Q: What does r²SCAN give for La2Cu2Al in C2/c?
A: The magnetization M is 0.0 μB per atom.

Task: estimate the HSE06 result for BaF4OTi in Pbcn.
Answer: theoretical bandgap 5.1 eV

Q: What does time-dependent r²SCAN give for MgGd$_3$O in Pm$\bar{3}$m, cubic?
A: The main EELS peak energy (TDDFT) is 13.4 eV.

Task: estimate the r²SCAN result for TbNd$_6$Te$_8$ in Fm$\bar{3}$m, cubic.
Answer: ΔE$_f$ -1.7 eV atom⁻¹

Q: What does GGA-PBEsol give for the (10$\bar{1}$0) surface of InLa$_2$ in P6$_3$/mmc, hexagonal?
A: The workfunction is 3.1 eV.

Q: What does r²SCAN give for Mn6RhPt in P4/mmm?
A: The bulk modulus K is 123 GPa.

Task: estimate the r²SCAN result for Zr$_7$Hf in Immm, orthorhombic.
Answer: atomic volume 23 Å³ per atom

Task: estimate the Boltzmann equation in r²SCAN result for NaSb in P2$_1$/c, monoclinic.
Answer: proportion of κ$_L$ due to wave-like phonon tunnelling at 300 K (Boltzmann equation, r2SCAN) 18.75 %, κ$_L$,max/κ$_L$,min at 300 K (r2SCAN, BTE) 1.97, smallest eigenvalue of the κ$_L$ tensor at 300 K (r2SCAN-BTE) 0.53 W/mK, average relative linewidth ⟨Γ/ω⟩ at 300 K from the r2SCAN phonon Boltzmann equation 5.66 % and κ$_l$,avg (300 K, phonon BTE, r2SCAN) 0.72 W/mK

Q: What does derived from AMSET without the carriers' screening of phonons (r²SCAN's bands fitted to HSE06's, with spin-orbit coupling), and from the phonons' Boltzmann equation (r²SCAN+rVV10) give for NaSbI$_4$ in P2/c, monoclinic (temperature: 300)?
A: The figure of merit zT at 600 K and optimal hole doping, with κ$_l$ scaled from its 300 K value is 0.3.

Q: What does r²SCAN+rVV10 give for Bi$_2$Pb$_3$Po$_2$S$_4$ in R$\bar{3}$m, rhombohedral?
A: The ΔE$_f$ is -0.5 eV atom⁻¹.

Q: What does r²SCAN give for TaLi$_7$O$_6$ in R3, rhombohedral?
A: The r2SCAN-calculated ε$_{inf}$ is 3.23.

Q: What does HSE06 give for Ba$_2$GeP$_2$ in P2$_1$/c, monoclinic?
A: The ΔE$_f$ is -1.0 eV atom⁻¹.